{"compound": "gaseous WFCl5", "system": "name: pentachlorofluorotungsten", "method": "CCSD(T)//ωB97X-D3(BJ)", "remark": "not checked against measurements", "vertical ionization energy [eV]": 11.19, "adiabatic ionization energy [eV]": 10.33, "vertical electron affinity [eV]": 3.95, "adiabatic electron affinity [eV]": 4.21, "anion vertical detachment energy [eV]": 4.32}